Calculated properties

Compound, Space group, Theory, Remark, Net magnetic moment [μB per atom]
3C-GaP, -, HSE06 hybrid DFT, -, 0.00
CoAl(BO3)2, R-3, r2SCAN+U+rVV10, -, 0.00
AgMg2AlS4, I-42m, r2SCAN meta-GGA, -, 0.00
TiIr, Cmmm, r2SCAN meta-GGA, -, 0.00
HgPt2O6, Pnnm, GGA-PBEsol, -, 0.00
AgMg2AlTe4, Pmn21, HSE06+D3, -, 0.00
Mg3Ga2P4, Pbam, r2SCAN meta-GGA, -, 0.00
BeGa2O4, I-42d, r2SCANh, -, 0.00
Na2N, I4/mmm, r2SCAN+rVV10, -, 0.00
Li2CuAl, F-43m, r2SCAN meta-GGA, -, 0.00
3R-TaS2, -, optB86b-vdW, -, 0.00
PrTaO4, C2/c, HSE06 hybrid DFT, 4f moments left out, 0.00